GGA-PBEsol gives an As atom occupying a S lattice site (As_S) in a sheet of ordered AlTe0.5Se0.25S0.25 (1 out of 4) (remark: doubtful) a CBM depth below vacuum of 5.01 eV. revPBE+D3(BJ) predicts that InAlO3 [R3c] has an average volume per atom of 10.2 Å3/atom. r2SCAN+D3(BJ) gives a two-dimensional (2D) nanosheet of WSSe [P-3m1] (2-layer-thick film) a directional harmonic mean hole mass ⟨1/m_h*⟩⁻¹ of 0.782 m_e. HSE predicts that a (001) film of PbF2 (about 8 Å thick, with Cd for the outermost Pb) has a theoretical direct gap E_g,dir of 5.629 eV. GGA-PBEsol predicts that LaYAl2O6 [R32] has an orientationally averaged electronic relative permittivity ε_r,∞ of 4.497, an orientationally averaged refractive index in the long-wavelength limit of 2.121 and a refractive index difference n_e − n_o of -0.038. GGA-PBEsol gives SnSiGeO6 [P1] an enthalpy of formation of -1.98 eV per atom. GGA-PBEsol predicts that a neutral Ta vacancy (V_Ta) (site 3 of 3) in TiTa3Nb2C3 [Cm] (27-atom supercell) has an average DOS within approximately ±0.4 eV of the Fermi level of 0.530 states/eV per atom. SCAN predicts that a neutral As vacancy (V_As) (next to 1 As, 1 Os and 2 Ru) in OsRuAs4 [P2/m] (24-atom simulation cell, with respect to the elemental phases) (remark: doubtful: it includes the strain energy of another functional's geometry) has a formation energy E_f of 3.79 eV.